| Compound | Case | Method | Remark | Result |
|---|---|---|---|---|
| reaction Co(iPr-amd)* + H* → Co* + HiPr-amd* on Al/Co-terminated CoAl(110) | HiPr-amd: N,N'-diisopropylacetamidine, iPr-amd: N,N'-diisopropylacetamidinate | rev-vdW-DF2 | the saddle is only one stage's, and another may be higher; DFT didn't follow the whole path | d(Co–N) at the transition state for the bond being cleaved 2.05 Å; d_TS(N-H), forming bond 1.44 Å; TS imaginary mode frequency with a frozen slab (absolute value) 1204 cm^-1; total net Bader charge of the adsorbed species in the TS geometry -0.63 e; zero-point vibrational energy correction to the forward reaction barrier -0.03 eV |
| scission of surface-bound Co(CO)2(NO) into surface-bound Co(CO)2 and NO on the Co/Si termination of CoSi2(110) | - | rev-vdW-DF2 | - | d(Co–N) at the transition state for the bond being cleaved 2.38 Å; TS imaginary mode frequency with a frozen slab (absolute value) 135 cm^-1; total net Bader charge of the adsorbed species in the TS geometry -0.44 e; zero-point vibrational energy correction to the forward reaction barrier -0.01 eV |